DFT results

[r2SCAN] orthorhombic V₅B₆ (space group Cmmm, #65): net magnetic moment μ = 0.00 μ_B/atom
[r2SCAN] Ag3Ru4Te8SeCl (space group Pm): incompressibility = 90 GPa